We ran r2SCAN+U+rVV10 on Co4RhO5(OH)5 [P21] and found that its net magnetization is 0.00 μB/atom.
We ran r²SCAN on orthorhombic Ti-Ni-Pt compound Ti2NiPt [Pmm2] (remark: the magnetic order is undecided) and found that its net magnetization is 0.00 μB/atom.
We ran r²SCAN on Mg2Ni4GaSn [P4/mmm] and found that its net magnetization is 0.00 μB/atom.
We ran r²SCAN on SrTeO3 [P21/c] and found that its net magnetization is 0.00 μB/atom.
When PdBrCl [R-3] is calculated with r2SCAN+rVV10, the net magnetization is 0.00 μB/atom.
When trigonal niobium lead selenide NbPb7Se2 [P3m1] is calculated with r²SCAN, the net magnetization is 0.00 μB/atom.
We ran r2SCAN+rVV10 on tetragonal cesium silver chloride CsAgCl3 [I4/mcm] and found that its net magnetization is 0.00 μB/atom.
We ran r2SCANh on tetragonal strontium zinc nitride SrZn2N2 [I41/amd] and found that its net magnetization is 0.00 μB/atom.